Computed values

crystal; system; theory; remark; result
isolated neutral Cd–Te atom pair; ΔE = E_pair − ΣE_atom, lowest electronic state identified; scalar-relativistic PBE0; not checked against measurements; "interaction energy (1.4 Å apart) 48.34 eV; interaction energy (1.5 Å apart) 31.43 eV; interaction energy (1.6 Å apart) 20.35 eV; interaction energy (1.8 Å apart) 8.060 eV; interaction energy (2 Å apart) 2.557 eV; interaction energy (2.2 Å apart) 0.212 eV"
the aqueous oxidation of the Ge-H bond of GeH(GeH3)F-H (a cluster model of germanium) by H2O2; 3 further explicit waters, etchant at 1 mol/L, multistep oxidation; ωB97M-V/SMD//B3LYP-D4; this method missed its lab check; "Gibbs energy of the reactant complex relative to the separated reactants (25 °C) 26.4 kJ/mol; Gibbs energy of the intermediate relative to the separated reactants (adduct, 25 °C) 72.4 kJ/mol; Gibbs energy of the product complex relative to the separated reactants (25 °C) -358.8 kJ/mol"